DFT results

Formula; Space group; Method; Remark; net magnetic moment μ [μ_B/atom]
Hf4ZnN2; R-3m; r2SCAN; -; 0.0
triclinic Pb15Zr16RuO48; P1; r2SCAN; the magnetic order is undecided; 0.0
monoclinic Cu5Ge2S7; C2; HSE06; -; 0.0
orthorhombic Ba2DyCu2CoO7; Ima2; r2SCAN; 4f moments left out; 0.0
cubic rubidium aluminate; Fd-3m; HSE06+D3; -; 0.0
rhombohedral hafnium(IV) selenide; R-3m; r²SCAN+rVV10; -; 0.0
cubic perovskite BaOsO3; -; r2SCAN; -; 0.0
tetragonal KPt4Ga4; I422; r2SCAN; -; 0.0
spinel Y2MgS4; -; r2SCAN; -; 0.0
triclinic Cd16FeSi15N32; P1; r2SCAN; the magnetic order is undecided; 0.1
triclinic Zr6RuO; P-1; r2SCAN; -; 0.0
Pd2ZrGa; Fm-3m; r2SCAN; -; 0.0
triclinic Zr7TiO16; P1; HSEsol; -; 0.0
orthorhombic BaNpO4; Pbcm; HSE06; -; 0.0
hexagonal DyCuPb; P63mc; PBEsol; 4f moments left out; 0.0
CsBaFe4As4; P4/mmm; r2SCAN; -; 0.0
orthorhombic ScInSe3; Cmc21; r2SCAN; -; 0.0
cubic Fe2AlSi; Pm-3m; r2SCAN; the magnetic order is undecided; 0.1
orthorhombic Hf3AlC; Cmcm; PBEsol; -; 0.0
tetragonal NaAlPo2; I4/mcm; r²SCAN+rVV10; -; 0.0
cubic MnCo7; Fm-3m; r2SCAN; -; 2.0
triclinic La3VSi6O18; P1; r2SCAN; the magnetic order is undecided; 0.1
Ca4Fe3CrO10; P21/c; r²SCAN+U; -; 0.0
trigonal Co4Al5Si; P3m1; r2SCAN; the magnetic order is undecided; 0.1
CuV2O6; P-1; r²SCANh; the magnetic order is undecided; 0.1
hexagonal Hf6BeSb2; P-62m; PBEsol; -; 0.0
cubic Sr4Bi3; I-43d; r2SCAN; -; 0.0
cubic Cu6GaO8; Fm-3m; r2SCAN; the magnetic order is undecided; 0.1
ThZn11; I41/amd; r2SCAN; -; 0.0
orthorhombic Hf2Rh5Ga; Pbam; r2SCAN; -; 0.0
tetragonal Zr3Tc2Ag; P4/mmm; r2SCAN; -; 0.0
cubic magnesium telluride; Fm-3m; r2SCAN; -; 0.0